monoclinic In2Ge2O7, (110) facet, 5.3 Å thick film by DFT (PBE) => surface energy γ 0.80 J/m^2
B2 YIr (Pm-3m), (110) facet, 19.1 Å thick film by DFT (PBEsol) => surface energy γ 1.63 J/m^2
rhombohedral YAlO3 (yttrium aluminum oxide) (R-3c), (11-20) facet, 10.5 Å thick film by r2SCAN meta-GGA => surface energy γ 1.53 J/m^2
tetragonal intermetallic NiAg3 (P4/mmm), (110) facet, 6.0 Å thick film by DFT (PBEsol) => surface energy γ 1.32 J/m^2
trigonal InGaN2 (indium gallium nitride) (P3m1), (11-20) facet, 10.1 Å thick film by DFT (PBEsol) => surface energy γ 1.36 J/m^2
Mg2Si (Fm-3m), (110) surface, 9.0 Å film by PET-OMAD-S (machine-learned potential) => surface energy γ 0.87 J/m^2
trigonal InGaAsSb (P3m1), (11-20) facet, 4.4 Å thick film by PET-OMAD-S (machine-learned potential) => surface energy γ 0.34 J/m^2
trigonal CdZnO2 (cadmium zinc oxide) (P3m1), (11-20) facet, 10.1 Å thick film by DFT-LDA (remark: doubtful: it includes the strain energy of another functional's geometry) => surface energy γ 1.05 J/m^2